1. HfSc₂N₂ (#71): HSE06 formation energy -1.59 eV/atom
2. TiTaN₂ (#31), lattice parameters set to TaWN₂ values: HSE06 calculated band gap 0.00 eV
3. CdZn₂MgTe₄ (#6): r2SCAN formation energy -0.67 eV/atom
4. PbFeRuZr (#216): HLE17 calculated band gap 0.00 eV
5. Ti3Ir2ZnGa2Al (Amm2): r²SCAN+SOC density of states within about 0.2 eV of the Fermi level 0.718 states/eV per atom
6. ordered ScAl₀.₅In₀.₅ (#225): LDA (remark: without LO-TO splitting) highest zone-center phonon 257 cm-1
7. PdNb₂ (#69), (100) biaxial strain, ε = -0.5%: HSE12s (remark: doubtful: differences from other cells or methods may come from unequal k-meshes, smearings or other settings; without LO-TO splitting) highest zone-center phonon 239 cm-1
8. Ca3Pb6BiSb2 (C2/m): PET-OMat-S (machine-learned potential) lowest optical phonon at the zone centre (negative if imaginary) 31.90 cm⁻¹
9. Mg2PbSiSb4 (I-4), -0.8% biaxial strain in the (001) plane: LDA calculated smallest direct gap 0.159 eV
10. YLa₂O₃ (#164): PBEsol volume 15.4 Å³/atom
11. Ni2Cu2Sn (I4mm): PBEsol lowest optical phonon at the zone centre (negative if imaginary) 111.7 cm⁻¹
12. InGa3As2P2 (Amm2): PET-MAD-S 1.6 (machine-learned potential) highest zone-centre vibration of the computed cell 337.9 cm⁻¹
13. CdSn₄S₃Se₂ (#107): r2SCAN lowest optical phonon at the zone centre (negative if imaginary) -113.4 cm⁻¹
14. GaNi₂Pt (#123): r2SCAN lowest optical phonon at the zone centre (negative if imaginary) 114.8 cm⁻¹
15. K2ZnGeCl6 (R3), +3% biaxial strain in the (10-10) plane, other dimensions held: HSE06 calculated smallest direct gap 4.901 eV, energy relative to the unstrained cell 3.279 meV/atom, mean in-plane stress, positive in tension 0.476 GPa
16. RhVSb (#216), under 5 GPa pressure: HSE06 (remark: doubtful: the cells may be in different spin or electronic states, so their differences needn't come from the stated change; without LO-TO splitting) highest zone-center phonon 205 cm-1